Calculated properties

formula  space group  case  theory  remark  γ_surf [J/m2]  experiment
MnCoS2  P-3m1  (10-10) surface, 8.5 Å film  GGA-PBEsol  -  0.67  -
MnPdTe2  #164  (10-10) facet, slab thickness = 3.6 Å  CHGNet 0.3.0 (machine-learned potential)  -  0.19  -
ZrTa4C5  #71  (010) facet, slab thickness = 6.8 Å  PET-OMAD-S (machine-learned potential)  -  1.71  -
wurtzite ZnSe  -  (11-20) facet, slab thickness = 6.0 Å  WC  doubtful: it includes the strain energy of another functional's geometry  0.46  ZnSe (F-43m): surface energy = 0.6 J/m² ((110) face, fracture energy, fracture experiments)
Ga2AsP  Cm  (010) surface, 17.6 Å film  rSCAN  doubtful: it includes the strain energy of another functional's geometry  0.71  -
CoPd2Ni  Pmm2  (110) surface, 6.4 Å film  RPBE  doubtful: it includes the strain energy of another functional's geometry  1.21  -
MgTe  #225  (001) facet, slab thickness = 14.9 Å  LDA  doubtful: it includes the strain energy of another functional's geometry  0.43  -
Li5Sn2  #166  (0001) facet, slab thickness = 19.8 Å  LDA (VWN)  doubtful: it includes the strain energy of another functional's geometry  0.90  -
galena (PbS)  Fm-3m  (001) surface, 8.9 Å film  GGA-PBEsol  -  0.31  -
NiCu2  Immm  (010) surface, 8.8 Å film  EAM (force field)  -  2.45  -
CdZnS2  P3m1  (11-20) surface, 3.9 Å film  GGA-PBEsol  -  0.34  -
GdScO3  #62  (100) facet, slab thickness = 11.5 Å  GGA-PBE  -  1.11  -